Computed values

| Compound | System | Method | Remark | Direct multiphonon-emission cross section for valence-band hole capture at 300 K, q = +1 [cm²] |
|---|---|---|---|---|
| m-ZrO2 | substitutional Hg impurity at the Zr site, μ_tot(q = +2) = 0 μB, μ_tot(q = +1) = 1 μB | DD-r2SCAN + one-dimensional multiphonon theory with HSE06 coupling | the host also self-traps holes; such values missed their lab check badly, and real capture can be far faster | 1.5e-17 |